| Formula | Symmetry | Case | Method | Remark | Result |
|---|---|---|---|---|---|
| trigonal Al2Co3Si | P-3m1, trigonal | - | GGA-PBEsol | - | crystal density 6.556 g/cm³; mean nearest-neighbour (NN) spacing 2.401 angstrom; lattice parameter a 3.951 angstrom; lattice constant c 4.851 angstrom; ⟨d⟩ from the Al site to its 14 NNs 2.583 angstrom |
| monoclinic SnBePSb | Cc, monoclinic | - | GGA-PBEsol | - | atomic volume 23 Å3/atom |
| orthorhombic GaMnZr2Hf3Sb2 | Amm2, orthorhombic | NM calculation | TPSS | - | mean density of states in a window of roughly ±0.4 eV centred on EF 0.922 states/eV per atom |
| rhombohedral Nb2Ti2Si3 | R-3m, rhombohedral | - | MACE-MPA-0 (machine-learned potential) | - | formation energy from the elements -0.3 eV atom⁻¹ |
| WMoSSe3 | C2/m | - | rev-vdW-DF2 | - | formation energy from the elements -0.7 eV atom⁻¹ |
| monoclinic C18H16S2 | P21/c, monoclinic | - | rVV10 | doubtful | mh* (harmonic average over directions) 2.787 m₀ |
| hexagonal Al3Pd2 | P63/mmc, hexagonal | - | r²SCAN | - | atomic volume 17 Å3/atom |
| trigonal W3NbSe7Te | P3m1, trigonal | -1.5% [1-100] uniaxial strain | r²SCAN+D3(BJ) | - | mean density of states in a window of roughly ±0.4 eV centred on EF 0.261 states/eV per atom; strain energy Es 2.140 meV/atom; uniaxial normal stress (compression negative) -2.010 GPa |
| tetragonal AuCuK2F6 | I4/mmm, tetragonal | - | r²SCAN | - | formation energy from the elements -2.1 eV atom⁻¹ |
| monoclinic CoRu8Nb2Ta | Cm, monoclinic | (001) in-plane biaxial strain of -1.5%, no out-of-plane cell relaxation | GGA-PBEsol | - | mean density of states in a window of roughly ±0.4 eV centred on EF 1.077 states/eV per atom; strain energy Es 15.29 meV/atom; avg. in-plane stress (+ = tension) -11.72 GPa |
| monoclinic ordered Hf0.5Zr0.5S3 | Pm, monoclinic | - | AK13 | - | median energy of optical excitations 5.821 eV |
| tetragonal CuCaO2 | P4/mmm, tetragonal | - | r²SCAN-L | - | atomic volume 12 Å3/atom |